First-principles data

TaMo5 (P4/mmm) | PBEsol | density of states within about 0.4 eV of the Fermi energy 0.555 states/eV per atom
B2 AlRh (Pm-3m, No. 221), copper at the aluminum position, 1 out of 16 | PBE | density of states within about 0.4 eV of the Fermi energy 0.234 states/eV per atom